DFT results

Calculations on an ordered monolayer of the aminosilane C12H29NSi (O-H* + R-SiMe2(NMe2) → O-SiMe2R* + HNMe2, R = octyl) on α-quartz SiO2(10-10) with 7.6 vicinal silanols per nm² (2.55 molecules/nm², 2 per cell) with optB88-vdW on rev-vdW-DF2 geometries (remark: this kind of calculation missed its lab check; such changes were mostly too negative) yield a ΔWF upon coating (vacuum-level offset, band bending not included) of -1.10 eV.

Calculations on Mg_1 on Ru(101̄0) with transition-state theory on PBEsol (remark: the same calculation in r2SCAN+rVV10 missed its lab check on barriers) yield a jump rate per path along the easiest diffusion direction at 25 °C of 4.5e+10 s⁻¹ and a jump rate per path along the easiest diffusion direction at 100 °C of 1.1e+11 s⁻¹.

Calculations on a free-standing wire, 0.99 nm across and running along [101̄0], of trigonal Al₃Cu₂ (space group P3̄m1) (modeled as a periodic Al₂₂Cu₁₆ cell of 38 atoms) with r²SCAN yield a N_broken/N_bulk for bonds no longer than 3 Å in the ideal cut of 23 % and a fraction of undercoordinated atoms in the ideal bulk-cut structure of 74 %.

With HSE, we obtain for B on Al's site next to Sc on Al's site in wurtzite AlN (space group P63mc) (charge +1, spin 1/2, about Cs symmetry, nucleus: Al with 4 N at 1.88 to 1.90 Å, 4.61 Å from the atom with the most spin, mean of 2 alike) (remark: the isotropic part lacks core polarization) an isotropic ²⁷Al HFCC of 3.49 MHz and a ²⁷Al dipolar hyperfine coupling b (A∥ = a_iso + 2b) of 1.17 MHz.

Calculations on the reaction Cl(g) + H* → HCl(g) (abstraction by a radical) at a surface Ge atom on Ge(001)-(2×1)-H surface (in-plane supercell area 2.56 nm²) with RPBE//r²SCAN+rVV10 (remark: not checked against measurements; the path is probably at a poor site) yield an overall reaction energy, from separated reactants to separated products of -1.54 eV, a reaction energy ΔE, separated reactants → adsorbed products (before desorption) of -1.44 eV and a desorption energy E_des (gaseous product) of -0.09 eV.

With r²SCAN molecular dynamics, we obtain for the recoil ejection of SiF from the surface of HF-modified (0.9 nm⁻²) reconstructed a-Si₃N₄ surface with NH₂ and NH (single-trajectory MD, 17.08 eV recoil of the whole SiF group along the outward surface normal, 3 Si-N bonds to the surface, Si 2.60 Å below the highest atom, 1.16 nm² cell, 0 K, departing fragment including ligands taken along by the kicked atoms and excluding any that broke off) (remark: a learned potential made the glass) a normal-component kinetic energy of the leaving fragment at 88.47 fs of 1.54 eV, a normal-component kinetic energy of the leaving fragment at 113.37 fs of 0.58 eV, a normal-component kinetic energy of the leaving fragment at 144.12 fs of 0.27 eV and a normal-component kinetic energy of the leaving fragment at 182.4 fs of 0.60 eV.

Calculations on an O atom (bonded to 1 Ga and 2 Zn; 2.76 Å from the defect) at an O vacancy holding two H (charge +2; as one H on metal and a hydroxyl; the missing O was bonded to 2 Ga and 1 Zn; nearest metals Ga at 1.8 Å, Ga at 1.9 Å, Zn at 3.2 Å, Ga at 3.4 Å and Ga at 3.5 Å) in amorphous Ga-Zn-O with Ga:Zn = 2:1 with LAK on r²SCAN geometries (remark: such values missed their lab check; a learned potential made the glass) yield a C_Q (e²qQ/h) of ¹⁷O of -2.10 MHz.

Calculations on an Ir atom occupying an Y lattice site (IrY) in rhombohedral YOF with r²SCAN with HSE06 band edges (remark: spin-orbit coupling matters here, and is left out; less sure for a partly filled d or f shell; a charge may not be stable; an unsure finite-size correction; the carriers may be the host's own; the host's gap may be too narrow) yield a transition level (4+/3+) above Ev of 0.01 eV and a transition level (4+/3+) below Ec of 6.63 eV.

With ωB97M-V//ωB97X-D3(BJ), we obtain for the gas-phase protolysis Ir(CH2CHCHCH2)Cp + HCl → Ir(CH2CHCHCH2)Cl + CpH (remark: this method missed its lab check on activation energies) a ΔH‡ (298 K, singlet path, vs. separated reactants) of 120.7 kJ mol⁻¹.

With transition-state theory on RPBE//r²SCAN+rVV10, we obtain for the etch step CH3F(g) → CH3 (on 1 Ni) + F (on 1 Ni) (CH3F breaking its C-F bond) on bare (100) facet of NiO (1.38 nm² slab cell) (remark: not checked against measurements; no Hubbard U) a log10 of the gas-surface reaction rate per open site in s⁻¹ at 1 Torr and 25 °C, gas phase as the initial state of -26.9, a log10 of the gas-surface reaction rate per open site in s⁻¹ at 1 Torr and 250 °C, gas phase as the initial state of -13.8 and a log10 of the gas-surface reaction rate per open site in s⁻¹ at 1 Torr and 600 °C, gas phase as the initial state of -6.5.

Calculations on Hf₀.₅Zr₀.₅O₂:(Al,H) in the polar Pca2₁ phase, 3.12% cation-site Al and 1.56% anion-site H (stress-free, one Zr₁₆Hf₁₅AlO₆₃H SQS, monodomain, 1 = long axis, 3 = polarization direction with fluorite as the nonpolar reference) with GGA-PBEsol (remark: not checked against measurements) yield an elastic constant C11 of 365 GPa, an elastic constant C22 of 377 GPa, an elastic constant C33 of 365 GPa, an elastic constant C23 of 126 GPa, an elastic constant C13 of 112 GPa and an elastic constant C12 of 144 GPa.

Calculations on H₃PO₄-induced Sn–O bond scission in Sn(OH)₃-OSi(OH)₃ (a cluster representing tin silicate) in water (extra explicit waters: 3, etchant: 1 M, path: new group binds to the metal first) with ωB97M-V/SMD//B3LYP-D4 (remark: this method missed its lab check; includes the metal's uptake of water; the metal may hold too few waters; forms with a further bridge, which can be much lower, were left out) yield a G_rel of the reactant complex (RC) at 25 °C, with the infinitely separated reactants set to zero of -44.6 kJ mol⁻¹, a first transition-state free energy with respect to infinitely separated reactants (tin–oxygen bond formation and hydrogen transfer, 25 °C) of -10.5 kJ mol⁻¹ and a relative Gibbs energy of the post-reaction complex (25 °C, separated reactants as zero) of -63.6 kJ mol⁻¹.

Calculations on HCOOH(ad) → COOH(ad) + H(ad) on EtCp/Ir(211) (EtCp precoverage 1.6 × 10¹⁴ cm⁻²) (slab cell with a surface area of 1.82 nm²) with rev-vdW-DF2 (remark: this method missed its lab check on clean surfaces' barriers; the clean surface's cell may differ in width; the clean surface's value is doubtful) yield a transition-state energy relative to that on the clean surface, both referenced to the gas phase of 0.26 eV.

Calculations on an MFM capacitor at V = 0 (film: Pca21 Hf₀.₅Zr₀.₅O₂ (001), both electrodes: TiN (111) with Ti termination) (8 cation planes thick, ordered alloy, rock-salt TiN strained to fit the film, abrupt single-domain model, polarization counted from cubic fluorite, with Hf in place of all the outermost cations at its top interface, at the bottom electrode) with r²SCAN+rVV10 (remark: this method missed its lab check; includes any change in the interface's bonding) yield a change in electron barrier height on polarisation reversal (pointing away from the electrode minus towards it) of 0.52 eV and an effective screening length λ_eff of 0.044 Å.

Calculations on CH4 adsorbed on Si-terminated MnP-type RhSi(011) (axes b < a < c) precovered with 8.8 CH3 per nm² (slab cell with a surface area of 1.58 nm²) with optB88-vdW//rev-vdW-DF2 (remark: the same calculation in rev-vdW-DF2 missed its lab check on clean surfaces; the layer rearranges into a lower form than its reference; the search may have missed a lower arrangement of the layer) yield an adsorbate binding energy (negative = attractive) of -0.18 eV and an adsorption energy penalty vs. the clean surface (positive = weaker binding) of 0.01 eV.

Calculations on I migration from adsorbed ZrI₄ to adsorbed Al(N(CH₃)₂)3 to give Al(N(CH₃)₂)3I* + ZrI₃* on Al-terminated D023-ZrAl₃(110) with RPBE//rev-vdW-DF2 (remark: a lower path, on which other bonds change too, may exist) yield an E_act vs. separately adsorbed reactants of 1.50 eV.

With r²SCAN+rVV10 on r²SCAN geometries, we obtain for the recoil ejection of MoCl from the surface of surface obtained by adding 3.6 Cl atoms per nm² to bare Mo(110) (kick along the outward normal to the group MoCl as a whole with ligands that it shared with its neighbours, which has 10 Mo-Mo and 2 Cl-Mo bonds to the surface and whose Mo lies 1.92 Å below the highest atom, 0.84 nm² cell at 0 K) (remark: the same calculation in r2SCAN missed its lab check on differences between elements' cohesive energies) a neutral MoCl removal energy at frozen geometry of 9.11 eV.

With r²SCAN with semicore states, we obtain for an O atom (bonded to 2 In and 1 Ga at 1.85 to 2.21 Å) in amorphous In-Ga-O with In:Ga = 1:2 (non-defective cell, melt-quench realization 6) (remark: such values missed their lab check; a learned potential made the glass; the sign means little, as η is near 1) a C_Q (e²qQ/h) of ¹⁷O of 5.67 MHz.

With HSE06 on r²SCAN+rVV10 geometries, we obtain for rock salt AlN with C on 2.08% of the anion sites and O on 2.08% of the anion sites (no external stress, supercell composition Al₄₈CN₄₆O) (remark: this method missed its lab check) a calculated band-gap energy (counting any defect levels) of 5.78 eV.

With r²SCAN, we obtain for an O atom (bonded to 1 In, 1 Ga and 1 Zn; 2.43 Å from the defect) at an O vacancy holding one H (charge -1; as H on metal; the missing O was bonded to 2 In, 1 Ga and 1 Zn; nearest metals Zn at 1.8 Å, Ga at 2.0 Å, In at 2.2 Å, In at 2.6 Å and In at 3.3 Å) in amorphous InGaZnO_x (In/Ga/Zn molar ratio 3/2/1) (remark: not checked against measurements; a learned potential made the glass; it may ionize in a larger cell; metals trap two of the electrons, and in HSE06 such forms are almost never as stable as charge +1; includes a lasting rearrangement of the glass; without the cell's charged background, about 0.2 eV higher per unit of positive charge; with the core hole its sign may differ) an initial-state O 1s core-level binding energy shift relative to the O average in the defect-free film of 0.33 eV and an initial-state contribution to the O 1s binding energy shift, referenced to the same atom with no defect present of 0.03 eV.

Calculations on an O atom (bonded to 2 In and 2 Zn; 3.10 Å from the defect) at an O vacancy holding one H (charge -1; as H on metal; the missing O was bonded to 2 In and 2 Zn; nearest metals Zn at 1.9 Å, In at 2.1 Å, Zn at 2.7 Å, In at 3.0 Å and Ga at 3.2 Å) in amorphous InGaZnO_x (In/Ga/Zn molar ratio 1/1/2) with r²SCAN (remark: such values missed their lab check; a learned potential made the glass; metals trap two of the electrons, and in HSE06 such forms are almost never as stable as charge +1; the sign means little, as η is near 1) yield a C_Q (e²qQ/h) of ¹⁷O of 1.81 MHz and an EFG tensor asymmetry of 0.90.

With PBEsol on HSE06 geometries, we obtain for a Sc atom occupying a Si lattice site next to a Mg atom occupying a Si lattice site (ScSi–MgSi) in 4H-SiC (space group P6₃mc) (4H polytype, charge -1, spin 1, on the hexagonal site of Si and the quasi-cubic site of Si, about C1 symmetry, nucleus: C with 2 Si at 1.80 to 1.81 Å, 1 Mg at 2.09 Å and 1 Sc at 2.10 Å, with the most spin) (remark: the ground state is unsure) an isotropic HFCC for ¹³C of 16.2 MHz, a ¹³C anisotropic hyperfine parameter b (A∥ = a + 2b) of 20.2 MHz and a net spin within the atom's Voronoi cell of 0.453 electrons.

With HSE, we obtain for a Ge atom occupying a S lattice site (GeS) in sphalerite (ZnS) an emission FWHM at room temperature for hole capture in charge state -1 of 0.38 eV.

Calculations on a regular Si-O bond adjacent to the SiO₂/4H-SiC(112̄0) interface (0.2 Å into the 4H-SiC from interface 1, total charge 0, reaction: Si-O + H2O → Si-OH + H-O) with HISS (remark: one path at one site in one model; may include a change elsewhere in the stack; the products have a lower arrangement; not checked against measurements) yield an ETS − EFS of 1.40 eV and a ΔE_rxn of 2.06 eV.

Calculations on an O atom (bonded to 3 Ga; 3.75 Å from the defect) at an O vacancy (charge +2; the missing O was bonded to 3 Ga; nearest metals Ga at 2.1 Å, Ga at 2.3 Å, Ga at 2.7 Å, Ga at 2.7 Å and Ga at 3.8 Å) in amorphous In-Ga-O with In:Ga = 1:5 with HSE06 on r²SCAN geometries (remark: such values missed their lab check; a learned potential made the glass) yield a C_Q (e²qQ/h) of ¹⁷O of 4.14 MHz.

Calculations on the aqueous cleavage of the Sn-O bond of Sn(OH)₃-OGa(OH)₂(H₂O) (a cluster model of an oxide of In, Ga, Zn or Sn, such as IGZO or ITO) by H₃PO₄ (extra explicit waters: 3, etchant: 1 M, path: new group binds to the metal first) with B3LYP-D4/C-PCM (remark: this method missed its lab check; a lower path may exist; the metal has fewer neighbors than in many solids, so may react far more easily than its film; the metal may hold too few waters; ωB97M-V's barriers on metals are below measured ones; forms with a further bridge, which can be much lower, were left out) yield an increase in Gibbs energy at 25 °C across the pair of points setting the barrier in ωB97M-V of 55.9 kJ mol⁻¹.

Calculations on Sr-doped polar orthorhombic Hf₀.₇₅Zr₀.₂₅O₂ (Pca2₁) with Sr on 6.25% of cation sites and charge-compensating vacancies on 3.12% of O sites (σ = 0, Hf₂₃Zr₇Sr₂O₆₂ SQS (one configuration), homogeneous P reversal through Pbcm, O anions traversing the metal planes) with GGA-PBEsol (remark: not checked against measurements) yield a ferroelectric switching barrier of 135.7 meV per formula unit, an energy difference between the reversed and initial states at fixed dopant positions of -2.6 meV per formula unit and a half of the polarisation reversal 2P_s along the c-axis of 62.8 μC cm⁻².

With r²SCAN on HSE06 geometries, we obtain for a La atom occupying a Zr lattice site next to a La atom occupying a Zr lattice site (LaZr–LaZr) in monoclinic ZrO₂ (space group P2₁/c) (charge -1, spin 1/2, about C1 symmetry, nucleus: O with 2 Zr at 2.18 Å and 1 La at 2.54 Å, with the most spin) (remark: this charge is never the stable one) an e²qQ/h for ¹⁷O of -13.0 MHz and a net spin within the atom's Voronoi cell of 0.746 electrons.

Calculations on the removal of one surface atom as GeCl2(g) on Ge(111), with one H on each top Ge atom, after adsorbing 2.4 HCl per nm² (1.25 nm² cell) with HSE06//r²SCAN+rVV10 (remark: not checked against measurements; a rebuilt layer, which a real surface needn't reach; an upper bound) yield a minimum removal energy over the sites sampled, any ligands coming from the surface of 2.62 eV.

With r²SCAN, we obtain for interstitial He (Heᵢ) in tetragonal Ta (space group P4₂/mnm) (most favorable site, He coordination: 4 Ta, reference state: He(g)) (remark: not checked against measurements) a solution energy E_sol excluding zero-point energy of 3.15 eV and a heat of solution with zero-point correction of 3.24 eV.

With optB86b-vdW on r²SCAN geometries, we obtain for an In atom occupying an Al lattice site (InAl) in cubic AlRh (space group Pm3̄m) (remark: not checked against measurements) a solution energy of In relative to bulk In and bulk Al of 1.93 eV.

Calculations on a Cl atom (in ClMoO2; bonded to Mo) of reacted MoO2Cl2 (split into ClMoO2 (on Si) and Cl (on Si)) on bare Si(111) reconstructed 2×2 with adatoms and rest atoms (coverage = 0.65/nm2) with r²SCAN+rVV10 (remark: the real surface's full reconstruction is left out; other products may be lower) yield a bond distance R(Cl–Mo) of 2.27 Å and a vertical offset Δz from the highest non-H atom of the pre-adsorption surface of 2.0 Å.